[scalar-relativistic Hartree-Fock] pair of neutral Pd and Sb atoms in vacuum, lowest-energy state found, classical scattering from the repulsive branch, as a function of c.m. collision energy (remark: not checked against measurements): σ_m at 100 eV = 5.39 Å², σ_m at 300 eV = 3.53 Å², σ_m at 1000 eV = 1.97 Å², σ_m at 3000 eV = 1.08 Å²
[r²SCAN+rVV10] CF2 on the clean bixbyite Y2O3(111) surface, molecular adsorption, coverage 0.52 nm⁻² (remark: at best metastable, as a reacted form is lower in r2SCAN+rVV10): q_ads (Bader, net) = -0.25 e, vacuum energy level shift on adsorption = 0.39 eV
[HSE06 on r²SCAN geometries] amorphous In-Ga-Zn-O (In:Ga:Zn = 3:1:2), O atom (bonded to 2 In and 2 Zn; 3.14 Å from the defect) at an O vacancy holding one H (charge +1; as H on metal; the missing O was bonded to 1 In, 1 Ga and 2 Zn; nearest metals Zn at 2.0 Å, Zn at 2.0 Å, In at 2.5 Å, Ga at 2.9 Å and Ga at 3.2 Å) (remark: such values missed their lab check; a learned potential made the glass): ¹⁷O QCC (C_Q) = -1.99 MHz
[r²SCAN-D4//ωB97X-D3(BJ)] gaseous Pd(allyl), name: (allyl)palladium (remark: not checked against measurements; lacks the spin-orbit correction): vertical EA = 0.45 eV
[collision theory for hard spheres 5 Å across] the gas-phase insertion WOCl4 + SiF2 → WO(SiClF2)Cl3 (remark: not checked against measurements; no saddle was found, and the real rate may be far lower; may be far slower at low pressure): log10 of an upper bound on the high-pressure-limit rate coefficient in cm³ molecule⁻¹ s⁻¹ at 100 °C = -9.5, log10 of an upper bound on the high-pressure-limit rate coefficient in cm³ molecule⁻¹ s⁻¹ at 200 °C = -9.5, log10 of an upper bound on the high-pressure-limit rate coefficient in cm³ molecule⁻¹ s⁻¹ at 300 °C = -9.4, log10 of an upper bound on the high-pressure-limit rate coefficient in cm³ molecule⁻¹ s⁻¹ at 400 °C = -9.4
[transition-state theory on ωB97M-V//r²SCAN+rVV10] amorphous HfO2 with 6.7 OH per nm², reaction [C4H9S]* + HfCp2Me2 → Me* + [C4H9S]Hf(C5H5)2Me (HfCp2Me2 = bis(cyclopentadienyl)dimethylhafnium) at a full inhibitor layer of butanethiol (bound by BuSH + OH* → C4H9S* + H2O; 3.3 per nm²), less one molecule per cell,, 1.19 nm² cell, gas at 10 Pa (remark: not checked against measurements; an unconfirmed saddle; one patch of a glass that a learned potential made; with estimated vibrations): log10 of the net rate per site in s⁻¹ at 150 °C, ignoring competing reactions = -14.0, log10 of the net rate per site in s⁻¹ at 250 °C, ignoring competing reactions = -10.4, log10 of the net rate per site in s⁻¹ at 350 °C, ignoring competing reactions = -8.0
[rev-vdW-DF2 with HSE06 band edges] aluminum antimonide (AlSb), Cr_Al, chemical potentials referenced to the elemental phases (remark: not checked against measurements): formation energy for E_F in the middle of the band gap = 2.16 eV, equilibrium charge state for a mid-gap Fermi level = 0.00 e
[binary-encounter-Bethe (BEB) theory on Hartree-Fock orbitals with an ωB97M-V threshold] gaseous Hf(OH), name: hydroxohafnium (remark: not checked against measurements; its ionization threshold is unsure; Hartree-Fock's electronic state may differ from DFT's): Maxwell-averaged electron ionisation rate coefficient ⟨σv⟩ at T_e = 2 eV = 2.1e-15 m³/s, Maxwell-averaged electron ionisation rate coefficient ⟨σv⟩ at T_e = 3 eV = 8.6e-15 m³/s, Maxwell-averaged electron ionisation rate coefficient ⟨σv⟩ at T_e = 5 eV = 3.1e-14 m³/s, Maxwell-averaged electron ionisation rate coefficient ⟨σv⟩ at T_e = 10 eV = 9.4e-14 m³/s
[LC-ωPBE-D3(BJ)/SMD//B3LYP-D4] H3PO4-assisted Si(NHSiH3)(OH)2-NHSiH3 + H2O reaction (aqueous Si–N cleavage, silicon nitride cluster model), 1 M etchant, 3 more waters treated explicitly, associative channel (remark: this method missed its lab check; ωB97M-V's Si-N barriers are far below those from measured etch rates): largest free energy barrier at 25 °C measured from the reactants or any preceding on- or off-pathway minimum = 58.3 kJ mol⁻¹, log₁₀(k_TST/s⁻¹) per bond (25 °C, [etchant] = 1 M) = 2.6
[rev-vdW-DF2] unmodified gold (111), ordered monolayer of the phosphonic acid C10H6F17O3P (R-PO(OH)2 → RPO3H* + ½ H2, R = 1H,1H,2H,2H-perfluorodecyl), 3.43 molecules/nm², 1 per cell (remark: this kind of calculation missed its lab check; such changes were mostly too negative; without the herringbone reconstruction): work function shift relative to the uncoated surface = 0.85 eV
[ωB97X-D3(BJ)] pre-reaction complex of the gas-phase addition MoO2F2 + HCHO → Mo(HCOO)(OH)F2, multiplicity = 1: H-C bond length (bond that breaks during the reaction) = 1.11 Å, Mayer bond index of the H-C bond that the reaction cleaves = 0.93, H–O distance (bond formed in the reaction) = 2.32 Å, H-O MBO (bond formed on reaction) = 0.00, C–O distance (bond formed in the reaction) = 3.51 Å, C-O MBO (bond formed on reaction) = 0.00
[ωB97M(2)//PBE0-D3(BJ)] the gas-phase reaction ZrCl3(NEt2) → ZrCl2(NEt2) + Cl (remark: not checked against measurements): BDE at 298 K = 488.8 kJ mol⁻¹
[HSE06 on r²SCAN geometries] a-InGaZnO4 model prepared by cooling at 270 K/ps, Ga atom (bonded to 4 O; 2.80 Å from the defect) at interstitial H (charge -1; as a hydroxyl; nearest metals Ga at 2.5 Å, Ga at 2.6 Å, Zn at 2.6 Å, Ga at 2.8 Å and Zn at 2.9 Å) (remark: such values missed their lab check; a learned potential made the glass; it may ionize in a larger cell; metals trap two of the electrons, and in HSE06 such forms are almost never as stable as charge +1): ⁷¹Ga quadrupole coupling constant (C_Q) = -19.0 MHz
[r²SCAN+rVV10] unpassivated W(110) surface, reaction H2O → OH* + H* (dissociative adsorption), surface cell area 1.13 nm²: zero-point correction to E_a from the adsorbed state = -0.18 eV, zero-point vibrational energy (ZPVE) correction to the TS energy, relative to the separated reactants = -0.10 eV, ΔE_ZPE of adsorption, prior to reaction = 0.08 eV, ZPE(product) − ZPE(separated reactants) = -0.03 eV
[LAK on r²SCAN geometries] amorphous In-Ga-Zn-O (In:Ga:Zn = 1:1:2), In atom (bonded to 4 O; 3.42 Å from the defect) at interstitial H (charge +1; as a hydroxyl; nearest metals Ga at 2.4 Å, Zn at 2.5 Å, Zn at 2.6 Å, Zn at 2.8 Å and Ga at 2.9 Å) (remark: such values missed their lab check, which had only other elements; a learned potential made the glass): ¹¹⁵In NMR quadrupolar coupling parameter C_Q = 132 MHz
[harmonic transition-state theory on optB88-vdW//rev-vdW-DF2] surface reaction H2O_ads → OH_ads + H_ads on Ir(111) with 5.8 × 10¹⁴ cm⁻² of preadsorbed O, 1.03 nm² surface supercell (remark: the same calculation in rev-vdW-DF2 missed its lab check on clean surfaces' barriers; any barrier to entering the layer is left out): log10(s_r) at 300 °C, with s_r the reactive sticking coefficient without blocking by the layer = -5.2
[r²SCAN] N-doped amorphous In-Zn-O (one N_O, In:Zn = 2:1), O site, d(O–In) = 2.07, 2.15, 2.23, 2.52 Å in the pristine structure (remark: a learned potential made the glass; not checked against measurements, and a related check on crystals missed; one site in one model): (+1/−1) level relative to the valence band maximum = 0.91 eV
[B3LYP-D4/C-PCM] first transition state of the Si-N bond-breaking wet-etch reaction of Si(OH)3-N(SiH3)2 (SiN_x cluster model) with aqueous OH⁻, 3 further explicit waters, etchant at 1 mol/L, associative path; at this point: Si-O forms and H transfer: length of the Si–N bond to the leaving group = 1.736 Å, absolute value of the imaginary frequency = 176 cm^-1, forming Si–O bond distance = 2.421 Å, angle between the forming bond and the leaving-group bond = 85 deg
[rev-vdW-DF2] SiH3N(CH3)2(ads) → SiH2N(CH3)2(ads) + H(ads) on Si-terminated TaSi2(10-12): r(Si···H) of the scissile bond in the transition structure = 2.15 Å, abs(ν_imag) at the TS, rigid slab = 545 cm^-1, total net Bader charge of the adsorbed species in the TS geometry = -0.84 e, zero-point energy correction to the forward activation energy = -0.07 eV
[rev-vdW-DF2//r²SCAN+rVV10] LaCl3(10-10), reaction La* + 3 Cl* + 2 PMe3(g) → La vacancy + LaCl3(PMe3)2(g) at a top La atom (originally bonded to 8 Cl), surface unit cell of 1.96 nm² (remark: not checked against measurements): ΔE_rxn per atom removed (overall reaction) = 2.44 eV
[r²SCAN+rVV10] tetragonal BaTiO3 with a barium vacancy at a 180° domain wall on the (100) plane, biaxially clamped to SrTiO3 along a and b, defect charge state -2, located at (0, 0, 0) of the paraelectric parent cell, periodic wall area 65 Å² per defect (remark: not checked against measurements; uncorrected for its images' field, which can attract the wall): energy of attraction between the defect and the domain wall (negative if they repel) = 0.012 eV, absolute value of the defect energy difference between the two domains = 0.000 eV
[ωB97M-V//r²SCAN+rVV10] NF3(ads) on surface-fluorinated wurtzite-structure ZnO(10-10) with 11.9 F per 100 Å², molecular adsorption, coverage 0.75 nm⁻² (remark: not checked against measurements; the surface is metastable, as it has a lower form; at best metastable, as a reacted form is lower in r2SCAN+rVV10): adsorption energy (negative if bound) = -0.29 eV
[r²SCAN+rVV10] rock salt Al0.75Sc0.25N with compensating vacancies on 4.17% of the cation sites and compensating vacancies on 4.17% of the N sites, unstressed, disorder represented by a single Al34Sc12N46 quasirandom cell: volume per cation site = 18.32 Å³
[HSE06] beta-MoSi2 (P6222), Sb on Si's site, with the pure elements as reservoirs (remark: an unsure finite-size correction; not checked against measurements): formation energy for E_F in the middle of the band gap = 2.88 eV, equilibrium charge state for a mid-gap Fermi level = 1 e, formation energy E_f of the defect with charge +1 for a Fermi level at the top of the valence band = 2.62 eV